First-principles data

(0001) rhombohedral CsTh3N4 surface (R-3m); r2SCAN+rVV10; surface energy σ 0.42 J/m²